Simulation summary

ordered MgS0.25Se0.5Te0.25 (#121) by PET-MAD-S 1.6 (machine-learned potential) => compression modulus 47 GPa
NiW3Ti2 (#5) by DFT (r2SCAN) => lattice parameter a 5.247 angstrom, cell parameter along the b axis 8.017 angstrom, c-axis lattice parameter 5.054 angstrom, calculated density 12.70 g cm⁻³, mean nearest-neighbour distance 2.613 angstrom, interaxial angle β in the conventional cell 119.7 deg
Ag12W (#204) by hybrid DFT (HSE06) => calculated band gap 0.00 eV
Ni2Pt5Co2Pd (#10), +2% uniaxial strain along [100] by DFT (r2SCAN) => cell volume per atom 13.8 Å^3/atom
PtEuGe3 (#107) by MACE-MPA-0 (machine-learned potential) => heat of formation -0.67 eV/atom
KBiF6 (potassium hexafluorobismuthate) (#148) by N12 => static εr 8.5
OsZnPb2O6 (#87) by MACE-MPA-0 (machine-learned potential) (remark: without LO-TO splitting) => maximum zone-center phonon frequency (no LO-TO splitting) 680 cm⁻¹
TaCo4Cu (F-43m) by DFT-LDA => near-Fermi-level density of states (DOS, window half-width ≈ 0.2 eV) 1.418 states/eV per atom, spin polarization ratio near the Fermi energy -37.43 %, maximum atom-resolved spin moment 0.338 μ_B
γ-manganese sulfide (#186), at 2 GPa by DFT (PBEsol) (remark: not the ground state) => lattice parameter a 3.878 angstrom, c-axis lattice parameter 6.256 angstrom, calculated density 3.547 g cm⁻³, mean nearest-neighbour distance 2.363 angstrom, shortest bond length from S to its first coordination sphere 2.363 angstrom, maximum distance from S to its first-shell neighbors 2.371 angstrom [experiment: MnS (wurtzite, P63mc) at ambient pressure: a = 3.985, c = 6.45 Å (298 K), density 3.248 g/cm³]
Pt4RuTa (#216) by DFT (r2SCAN) => compression modulus 255 GPa
SnZnAg2STe3 (#8), +2% biaxial strain in the (001) plane by PET-MAD-S 1.6+D3(BJ) (machine-learned potential) => cell volume per atom 29.4 Å^3/atom
As2Se3 (arsenic triselenide) (#12), at 3 GPa by rev-vdW-DF2 (remark: doubtful: the gap is so narrow that the bands may be inverted) => hole effective mass (harmonic mean over directions) 0.173 m_0